DFT results

[WC] L10 PdPt (P4/mmm) (remark: doubtful: it includes the strain energy of another functional's geometry): ΔH_mix from the Fm-3m end members Pd and Pt = -37.95 meV atom⁻¹